Calculated properties

crystal & symmetry & case & method & result \\
\hline
HfRuIrAl & F-43m & lattice fixed to that of TiRuIrAl & HSE06 & nearest-neighbor distance averaged over all atoms 2.614 Å; mean distance between the hafnium site and the 8 closest atoms 2.614 Å \\
HfMo & Cmme & lattice fixed to that of TiMo & r²SCAN & nearest-neighbor distance averaged over all atoms 2.627 Å; mean distance between the hafnium site and the 14 closest atoms 3.007 Å \\
CsAg2Cl3 & Immm & on the lattice of RbAg2Cl3 & r²SCAN & nearest-neighbor distance averaged over all atoms 2.733 Å; mean distance between the cesium site and the 8 closest atoms 3.472 Å \\
Sr$_{2}$CuInO$_{3}$S & P4/nmm & ε$_{biax}$ = +1.6% in the (001) plane, all other strains zero & HSE06 & nearest-neighbor distance averaged over all atoms 2.281 Å; minimum first-shell distance around In 2.084 Å; largest In–ligand distance in the first coordination shell 2.109 Å \\
Ga$_{4}$AlP$_{4}$As & Imm2 & ε$_{biax}$ = +1.6% in the (010) plane, all other strains zero & r²SCAN & nearest-neighbor distance averaged over all atoms 2.396 Å; minimum first-shell distance around Ga 2.387 Å; largest Ga–ligand distance in the first coordination shell 2.457 Å \\
Au$_{4}$InSn$_{3}$ & Pmm2 & lattice fixed to that of Au$_{4}$AgSn$_{3}$ & r²SCAN & nearest-neighbor distance averaged over all atoms 2.825 Å; mean distance between the indium site and the 6 closest atoms 2.836 Å \\
BaSrGe & F-43m & lattice fixed to that of BaSrSi & HSE06 & nearest-neighbor distance averaged over all atoms 3.393 Å; mean distance between the germanium site and the 8 closest atoms 3.393 Å \\
Cs$_{2}$WO$_{2}$S$_{2}$ & C2/c & ε$_{biax}$ = -2.25% in the (001) plane, all other strains zero & r²SCAN & nearest-neighbor distance averaged over all atoms 2.253 Å; minimum first-shell distance around W 1.758 Å; largest W–ligand distance in the first coordination shell 1.758 Å \\
RaSrSeTe & R3m & lattice fixed to that of BaSrSeTe & HSE06 & nearest-neighbor distance averaged over all atoms 3.256 Å; mean distance between the radium site and the 6 closest atoms 3.424 Å \\
RbNaMg$_{2}$P$_{2}$ & P4mm & lattice fixed to that of KNaMg$_{2}$P$_{2}$ & GGA-PBEsol & nearest-neighbor distance averaged over all atoms 2.798 Å; mean distance between the rubidium site and the 13 closest atoms 3.468 Å \\
InGa$_{2}$B$_{2}$As$_{5}$ & R3m & lattice fixed to that of InGa$_{2}$B$_{2}$P$_{5}$ & r²SCAN & nearest-neighbor distance averaged over all atoms 2.169 Å; first-shell ⟨d⟩ at the As site 2.204 Å \\
PtPd5 & P-6m2 & on the lattice of PtAg5 & r²SCAN & nearest-neighbor distance averaged over all atoms 2.850 Å; mean distance between the palladium site and the 12 closest atoms 2.876 Å \\
Ga5Al2P3Sb4 & R3m & +3% biaxial strain in the (0001) plane, other dimensions held & r²SCAN & nearest-neighbor distance averaged over all atoms 2.518 Å; minimum first-shell distance around Ga 2.391 Å; largest Ga–ligand distance in the first coordination shell 2.680 Å \\
Rb$_{2}$In$_{2}$PbSn & P4mm & +3.6% shear, axes [001] and [110] & r²SCAN & nearest-neighbor distance averaged over all atoms 3.268 Å; minimum first-shell distance around Rb 3.691 Å; largest Rb–ligand distance in the first coordination shell 4.107 Å \\
ZrWIr$_{6}$ & P4/mmm & lattice fixed to that of TaWIr$_{6}$ & r²SCAN & nearest-neighbor distance averaged over all atoms 2.702 Å; mean distance between the zirconium site and the 12 closest atoms 2.774 Å \\
Ti6C & P-31m & on the lattice of Ti6N & r²SCAN & nearest-neighbor distance averaged over all atoms 2.090 Å; mean distance between the carbon site and the 6 closest atoms 2.090 Å \\